Computed values

Q: What does PBEsol give for tetragonal TaPt2Ag in P4/mmm?
A: The calculated VBM–CBM gap is 0.00 eV.

Q: What does PBEsol give for cubic Li2CdIn in F-43m?
A: The E_f is -0.32 eV atom⁻¹.